Calculated properties

When the reaction Ru(EtCp)2 → C14H17Ru* + H* (by C-H scission; Ru(EtCp)2 = bis(ethylcyclopentadienyl)ruthenium) at a full inhibitor layer of 1-octanethiol (bound by OctSH → C8H17S* + ½ H2; 5.7 per nm²) on bare Ru(0001) (1.57 nm² cell, gas at 10 Pa) is calculated with transition-state theory on r²SCAN+rVV10 (remark: not checked against measurements; from a constrained structure, not a true saddle; the inhibitors move aside, over an unknown barrier; with estimated vibrations), the log10 of the frequency factor for reaction of the adsorbed molecule in s⁻¹ at 250 °C is 12.8 and the log10 k_fwd (k_fwd in s⁻¹, adsorbed reactant) at 250 °C is -66.2.
We ran r²SCAN+rVV10 on tetrakis(dimethylamido)molybdenum adsorbed on a full inhibitor layer of butanethiol (bound by BuSH → C4H9S* + ½ H2; 6.1 per nm²), less one molecule per cell, on clean (110) surface of tungsten (1.48 nm² supercell) (remark: the reference layer relaxed to a lower form) and found that its shortest intermolecular H···H contact (molecule to inhibitor) is 2.26 angstrom, its precursor Mo height above the top non-hydrogen atom of the undisturbed layer is 3.2 angstrom and its adsorbate net charge from Bader analysis is 0.04 e.
We ran transition-state theory on rev-vdW-DF2//r²SCAN+rVV10 on the reaction OH* + Hhfac → hfac* + H2O (Hhfac = hexafluoroacetylacetone (enol)) on a-HfO2 with a surface OH coverage of 6.7 per nm² (1.19 nm² surface unit cell, gas-phase pressure of 10 Pa) (remark: this method missed its lab check on sticking probabilities; one patch of a glass that a learned potential made) and found that its log10 of the reactive sticking coefficient at 250 °C is -1.2.
When the reaction Y(MeCp)3 → C18H20Y* + H* (by C-H scission, with the H going to the surface's N; Y(MeCp)3 = tris(methylcyclopentadienyl)yttrium) on clean (100) surface of TiN (1.16 nm² supercell) is calculated with RPBE//r²SCAN+rVV10 (remark: r2SCAN+rVV10 missed its lab check on barriers), the activation barrier relative to the adsorbed state is 1.36 eV and the ETS relative to the separated reactants is 1.89 eV.
When MoCl5 adsorbed on a full inhibitor layer of butanal (bound by butanal → C4H7O* + ½ H2; 6.1 per nm²), less one molecule per cell, on clean (0001) surface of cobalt (1.47 nm² supercell) is calculated with optB88-vdW//r²SCAN+rVV10 (remark: not checked against measurements; it binds more strongly between the inhibitors; the adsorbed precursor is ionized, so this holds only at about one per cell; the inhibitors move aside, over an unknown barrier; the reference layer relaxed to a lower form), the adsorption energy of the intact molecule, negative when bound is -1.38 eV.
When the reaction Si3H8 → SiH(SiH3)2* + H* on Si0.5Ge0.5(100)-(2×1), with one Cl on each dimer atom (1.22 nm² cell) is calculated with HSE06-D3(BJ)//r²SCAN+rVV10 (remark: r2SCAN+rVV10 missed its lab check on barriers; one random arrangement of the alloy), the activation barrier relative to the adsorbed state is 1.65 eV and the ETS relative to the separated reactants is 1.22 eV.
When H2O adsorbed on a full inhibitor layer of butyltrihydroxysilane (bound by Si(nBu)(OH)3 + NH2* → SiC4H11O3* + NH3; 3.4 per nm²) on non-crystalline Si3N4 with 4.3 surface NH2 and 4.3 surface NH per square nanometer (1.16 nm² supercell) is calculated with transition-state theory on rev-vdW-DF2//r²SCAN+rVV10 (remark: r2SCAN+rVV10 missed its lab check on layers' densities and losses; one patch of a glass that a learned potential made; the slab has a lower form), the kB T² d ln k_des/dT for molecular desorption at 250 °C is 0.40 eV, the log10[k_des,mol (s⁻¹)] at 150 °C is 11.7 and the log10[k_des,mol (s⁻¹)] at 250 °C is 12.7.
We ran r²SCAN+rVV10 on H2 adsorbed on amorphous Ta2O5 with 4.7 OH per nm², carrying the product of O-H* + Ru(acac)2(CO)2 → O-Ru(acac)(CO)2* + Hacac (1.27 nm² supercell) (remark: not checked against measurements; one patch of a glass that a learned potential made; the precursor's own reaction is doubtful; the reference surface relaxed to a lower form; the slab has a lower form) and found that its adsorption energy of the intact molecule, negative when bound is -0.09 eV.
We ran r²SCAN+rVV10 on the reaction O-[C3H9Si]* + Cu(dmap)2 → O-Cu(dmap)* + [C3H9Si]dmap (Cu(dmap)2 = bis(1-dimethylamino-2-propoxo)copper) at a full inhibitor layer of (dimethylamino)trimethylsilane (bound by SiMe3(NMe2) + H* → SiC3H9* + C2H7N; 2.8 per nm²) on a-SiO2 with a surface OH coverage of 4.1 per nm² (1.45 nm² supercell) (remark: not checked against measurements; an unconfirmed saddle; one patch of a glass that a learned potential made; the slab has a lower form) and found that its ETS relative to the separated reactants is 1.67 eV.
We ran rev-vdW-DF2//r²SCAN+rVV10 on the reaction Ru(tmm)(CO)3 → C7H5O3Ru* + H* (by C-H scission, and then H2O leaves to the gas; Ru(tmm)(CO)3 = tricarbonyl(trimethylenemethane)ruthenium) at a full inhibitor layer of aniline (bound by aniline + OH* → C6H6N* + H2O; 3.6 per nm²) on Co native oxide surface model: wurtzite CoO(0001), 5.7 OH/nm², all bridging (1.40 nm² supercell) (remark: not checked against measurements; from a constrained structure, not a true saddle; this method nearly closes the oxide's gap) and found that its ETS relative to the separated reactants is 1.28 eV, its activation barrier relative to the adsorbed state is 1.84 eV and its ΔE‡ shift of the TS level by the inhibitor (inhibited − uninhibited, best site on each) is 0.94 eV.
When the reaction HfCl4 → HfCl3* + Cl* at a full inhibitor layer of pinacolborane (bound by HBpin → BC6H12O2* + ½ H2; 2.7 per nm²), less one molecule per cell, on clean (111) surface of copper (1.48 nm² supercell) is calculated with r²SCAN+rVV10 (remark: an unconfirmed saddle; the inhibitors move aside, over an unknown barrier), the partial charge of the reacting Cu atom at the transition state from Bader analysis is 0.05 e, the partial charge of the reacting Hf atom at the transition state from Bader analysis is 2.17 e and the partial charge of the reacting Cl atom at the transition state from Bader analysis is -0.60 e.
When the reaction Ru(tmm)(CO)3 → Ru(tmm)(CO)2* + CO (Ru(tmm)(CO)3 = tricarbonyl(trimethylenemethane)ruthenium) at a full inhibitor layer of pyridine (bound by pyridine → C5H4N* + H*; 2.0 per nm²), less one molecule per cell, on amorphous MoO3 with 4.1 × 10¹⁴ OH/cm² (model of Mo native oxide) (1.46 nm² surface unit cell, gas-phase pressure of 10 Pa) is calculated with transition-state theory on rev-vdW-DF2//r²SCAN+rVV10 (remark: not checked against measurements; from a constrained structure, not a true saddle; one patch of a glass that a learned potential made; with estimated vibrations), the log10 k_fwd (k_fwd in s⁻¹, adsorbed reactant) at 250 °C is -3.0.
We ran rev-vdW-DF2//r²SCAN+rVV10 on Mo(CO)6 adsorbed on (0001)-oriented hexagonal La2O3 with a hydroxyl-terminated surface carrying 10.0 OH sites per nm² (1.20 nm² supercell) (remark: not checked against measurements; a lower, reacted state exists; the slab has a lower form; the surface has many forms, and lower ones may exist) and found that its adsorption energy of the intact molecule, negative when bound is -0.38 eV.
We ran optB88-vdW//r²SCAN+rVV10 on the reaction O-H* + Hf(MeCp)2Me(OMe) → O-Hf(MeCp)2(OMe)* + CH4 (Hf(MeCp)2Me(OMe) = methoxo(methyl)bis(methylcyclopentadienyl)hafnium) on OH-terminated 4H-SiC(0001) (one OH per surface Si atom) (0.98 nm² supercell) (remark: not checked against measurements; on the hexagonally stacked one of this polytype's two terraces) and found that its final-state energy with products adsorbed, relative to reactants at infinite separation is -1.50 eV, its energy of the separated products relative to the separated reactants is -1.23 eV, its ΔE_rxn (separated reactants → separated products, surface annealed) is -1.79 eV and its desorption energy E_des of the gas-phase product is 0.26 eV.
When the reaction O-H* + Ru(acac)3 → O-Ru(acac)2* + Hacac (Ru(acac)3 = tris(acetylacetonato)ruthenium) on native-oxide model for ruthenium consisting of a disordered RuO2 layer on Ru(0001) with 3.8 OH per square nanometre (1.57 nm² supercell) is calculated with r²SCAN+rVV10 (remark: this method missed its lab check on barriers; one patch of a glass that a learned potential made), the activation barrier relative to the adsorbed state is 1.29 eV and the ETS relative to the separated reactants is -0.57 eV.
When a full inhibitor layer of iodoethane (bound by EtI → C2H5* + I*) on clean (110) surface of molybdenum (1.54 nm² surface unit cell, packing density 2.6 molecules/nm²) is calculated with RPBE//r²SCAN+rVV10 (remark: r2SCAN+rVV10 missed its lab check on layers' densities and losses), the mean energy of reaction per molecule is -1.95 eV.
When the reaction MoOCl(μ-O)* + H2 → MoHO(μ-O)* + HCl on Si(100)-(2×1), with one H on each dimer atom, carrying the product of Si-H* + MoO2Cl2 → Si-MoO2Cl* + HCl (with one of its O inserted into a bond of the surface) (1.18 nm² cell, gas at 10 Pa) is calculated with transition-state theory on optB88-vdW//r²SCAN+rVV10 (remark: not checked against measurements; a barrierless path may exist; a lower path may exist; a spin crossing wasn't calculated; a structure isn't fully relaxed; the precursor's own reaction is doubtful), the log10 of the reactive sticking coefficient at 250 °C is -15.9.
We ran transition-state theory on HSE06-D3(BJ)//r²SCAN+rVV10 on the reaction O-H* + HfCp(NMe2)3 → O-Hf(C5H5)(NMe2)2* + HNMe2 (HfCp(NMe2)3 = (cyclopentadienyl)tris(dimethylamido)hafnium) on ZnO(0001) (wurtzite, hydroxylated, bridging OH 5.6/nm²) (1.08 nm² surface unit cell, gas-phase pressure of 10 Pa) (remark: r2SCAN+rVV10 missed its lab check on sticking probabilities; a lower path may exist; a lower, reacted state exists; includes a rearrangement of the surface; other bonds change too; the adsorbed molecule has a nearly broken bond; the polar slab has an unscreened field) and found that its lg(r_net / s⁻¹) per site, competing pathways excluded, T = 150 °C is 4.1, its lg(r_net / s⁻¹) per site, competing pathways excluded, T = 250 °C is 4.1, its lg(r_net / s⁻¹) per site, competing pathways excluded, T = 350 °C is 4.0 and its lg(r_net / s⁻¹) per site, competing pathways excluded, T = 450 °C is 4.0.
We ran optB88-vdW//r²SCAN+rVV10 on Si2H6 adsorbed on bare Ge(100) in the p(2×2) buckled-dimer reconstruction (1.28 nm² supercell) (remark: not checked against measurements) and found that its adsorption energy of the intact molecule, negative when bound is -0.56 eV.
When bis(ethylcyclopentadienyl)ruthenium adsorbed on a full inhibitor layer of butanethiol (bound by BuSH → C4H9S* + ½ H2; 6.5 per nm²), less one molecule per cell, on clean (110) surface of NiAl (0.92 nm² supercell) is calculated with r²SCAN+rVV10 (remark: the reference layer relaxed to a lower form), the shortest C–H distance between the molecule and an inhibitor (C in the molecule, H in the inhibitor) is 2.73 angstrom, the precursor Ru height above the top non-hydrogen atom of the undisturbed layer is 2.5 angstrom and the adsorbate net charge from Bader analysis is 0.01 e.
We ran transition-state theory on rev-vdW-DF2//r²SCAN+rVV10 on tricarbonyl(2,3-dimethylbutadiene)ruthenium adsorbed on distorted cubic TaN(100), bare (1.54 nm² supercell) (remark: not checked against measurements; a structure isn't fully relaxed; includes a rearrangement of the surface; its electronic state is in doubt; the adsorbed molecule has a nearly broken bond; the ideal slab's distortion is peculiar to this cell) and found that its kB T² d ln k_des/dT for molecular desorption at 250 °C is 2.61 eV, its log10[k_des,mol (s⁻¹)] at 150 °C is -10.3, its log10[k_des,mol (s⁻¹)] at 250 °C is -4.3, its log10[k_des,mol (s⁻¹)] at 350 °C is -0.3 and its log10[k_des,mol (s⁻¹)] at 450 °C is 2.6.
We ran r²SCAN+rVV10 on the reaction Ru(EtCp)* + H2 → RuH(EtCp)* + H* (with that H on an atom that held the fragment) on amorphous WO3 with 4.1 OH per nm² (a model of tungsten's native oxide), carrying the product of O-H* + Ru(EtCp)(dmpd) → O-Ru(EtCp)* + Hdmpd (1.46 nm² supercell) (remark: one patch of a glass that a learned potential made; the precursor's own reaction is doubtful; the reference surface relaxed to a lower form) and found that its H–O separation at the saddle point for the bond that forms is 1.09 angstrom, its Ru–H separation at the saddle point for the bond that forms is 1.69 angstrom, its H-H distance at the transition state, for a bond that the reaction breaks is 1.29 angstrom and its lower bound on the imaginary frequency of the transition state is 611 cm-1.
We ran transition-state theory on optB88-vdW//r²SCAN+rVV10 on tricarbonyl(trimethylenemethane)ruthenium adsorbed on (3 OH + 1 H2O) per 4 top Ga atoms on GaN(0001) (1.05 nm² surface unit cell, gas-phase pressure of 10 Pa) (remark: not checked against measurements; the polar slab has an unscreened field; the slab has a lower form) and found that its log10(θ) at adsorption-desorption equilibrium for the intact molecule, 250 °C, reactions ignored is -8.0.
We ran transition-state theory on optB88-vdW//r²SCAN+rVV10 on the reaction [C4H9S]* + Ru(tmm)(CO)3 → [C4H9S]Ru(tmm)(CO)2* + CO (Ru(tmm)(CO)3 = tricarbonyl(trimethylenemethane)ruthenium) at a full inhibitor layer of butanethiol (bound by BuSH → C4H9S* + H*; 2.5 per nm²) on clean (100) surface of TiC (1.21 nm² surface unit cell, gas-phase pressure of 10 Pa) (remark: not checked against measurements; a spectator ligand has slipped on or left its metal; from a constrained structure, not a true saddle; with estimated vibrations) and found that its lg(r_net / s⁻¹) per site, competing pathways excluded, T = 150 °C is -15.0, its lg(r_net / s⁻¹) per site, competing pathways excluded, T = 250 °C is -12.7 and its lg(r_net / s⁻¹) per site, competing pathways excluded, T = 350 °C is -11.1.
When the reaction Co(CO)2* + H2 → CoH(CO)2* + H* (with that H on an atom that held the fragment) on a-Al2O3 (7.2 OH/nm²) bearing O-Co(CO)2* formed by O-H* + CpCo(CO)2 → O-Co(CO)2* + CpH (1.11 nm² supercell) is calculated with HSE06-D3(BJ)//r²SCAN+rVV10 (remark: not checked against measurements; one patch of a glass that a learned potential made; the slab has a lower form), the activation barrier relative to the adsorbed state is 0.85 eV, the ETS relative to the separated reactants is 0.73 eV and the final-state energy with products adsorbed, relative to reactants at infinite separation is 0.29 eV.